When monoclinic Co₂MnTa₂V (C2/m) is calculated with MACE-MPA-0 (machine-learned potential), the bulk modulus K is 198 GPa. When monoclinic Ag₂STe₂ (C2/m) is calculated with GGA-PBEsol, the bulk modulus K is 56 GPa. When tetragonal NTiV (P4/nmm) is calculated with MACE-MPA-0 (machine-learned potential), the bulk modulus K is 212 GPa. We ran DFT-LDA on rhombohedral AgBa₂Sb (R3m) and found that its bulk modulus K is 25 GPa. When tetragonal Al₃CaOs₂ (P4/mmm) is calculated with GGA-PBEsol, the bulk modulus K is 120 GPa. We ran GGA-PBEsol on hexagonal AlNbNi₂ (P6₃/mmc) and found that its bulk modulus K is 197 GPa. We ran GGA-PBEsol on cubic MgRh₄Sc (F4̄3m) and found that its bulk modulus K is 183 GPa. When hexagonal Na₃Sb is calculated with GGA-PBEsol, the bulk modulus K is 21 GPa.